Computed values

Ta2RuGe2 (space group P4/mbm); PBEsol; C33: 303.3 GPa; C44: 105.5 GPa; Poisson's ratio (Voigt–Reuss–Hill average): 0.279; isotropic aggregate VP: 5.280 km/s; polycrystalline shear wave velocity: 2.925 km/s; ΘD (elastic): 387.4 K
Ba3NbFe2S9 (space group #164), P = 2 GPa; PBEsol; net spin moment: 0.4 Bohr magnetons per atom
Pd3In (space group #221); PBEsol+DMFT; maximum dynamically screened moment of a d shell in the paramagnetic state: 0.028 Bohr magnetons; maximum instantaneous local moment of a d shell: 0.672 Bohr magnetons; quasi-particle mass in units of the bare band mass: 1.054
HfZr2TiO8 (space group #21), (010) in-plane biaxial strain of +1.5%; G0W0+BSE; binding energy E_bind of the lowest momentum-direct exciton: 0.586 eV; EX (lowest bright state): 4.147 eV; real part of the complex refractive index at 589 nm with excitonic effects: 2.188
MgTaPtAu (space group #123); r2SCAN; DOS within ~0.4 eV of EF: 0.561 states/eV per atom
Co4Ga3Ge (space group #123), P = 10 GPa; HSE06; net spin moment: 0.4 Bohr magnetons per atom
TaFeNi2 (space group #139); EAM (force field); min. optical phonon freq. at Γ (imag. as negative): 153.6 cm-1
NbMoS4 (space group R3m), at 3 GPa; r²SCAN+D3(BJ); lattice parameter along the a axis: 3.225 Å; c lattice constant: 34.90 Å; crystal density: 5.025 g/cc; average nearest-neighbor distance: 2.423 Å; min. S–1NN distance: 2.405 Å; longest S bond length in the first coordination shell: 2.443 Å